Calculated properties

amorphous SiO2 with a surface OH density of 4.1 nm⁻², band of the bend of OH bonded to Si (the highest in wavenumber of 3 such; one mode per cell) at the reacting site after the step (O)2Hf(NEtMe)2* + H2O → (O)2Hf(NEtMe)(OH)* + HNEtMe (earlier: Hf(NEtMe)4 binds at O-H and loses NEtMe as HNEtMe, then the grafted group loses NEtMe as HNEtMe to another O-H), cell area 1.5 nm² by PBEsol (remark: not checked against measurements; one small patch, and a learned potential made the glass; the product may have lower forms; rough, from few k-points) → IR intensity per cell summed over both in-plane directions 110 km/mol
otherwise H-terminated Si(001)-2×1, band of the antisymmetric deformation of CH3 bonded to Ge (2 modes per cell) at the reacting site after the step SiH3CH3(g) → SiH3* + CH3* (at neighbouring atoms of two dimers in one row (bare Ge and bare Ge)), cell area 2.4 nm² by rev-vdW-DF2 (remark: not checked against measurements; the product may have lower forms) → IR band intensity per simulation cell (electric field along the surface normal) 1.6 km/mol